Simulation summary

Compound & Method & Total energy change from the initial state [eV] \\
\hline
Si: silicon with 1 Li and 1 H added, and 1 Si removed, in charge state −2, structure 64b2a2 & PBEsol & -0.72 \\